Calculated properties

Calculations on a surface Rh atom (bonded to 9 Rh, and to Br of the adsorbate; level with the adsorbate-free surface's top heavy atom; one of 6 alike) beside reacted Br2 (split into 2 × Br (on Rh)) on pristine rhodium (111) substrate (surface concentration Γ = 1.01 nm⁻²) with RPBE ΔSCF on r2SCAN+rVV10 geometries (remark: other products may be lower) yield a Rh 3d5/2 core-level binding energy (CLBE, Fermi-level reference, aligned to one measured peak) of 306.88 eV and a Rh 3d5/2 binding energy shift relative to the substrate peak of -0.34 eV.